First-principles data

1. HfZrCN (11-20) (space group R3m), thickness t = 6.5 Å: PBE density of states within about 0.2 eV of the Fermi level 0.469 states/eV per atom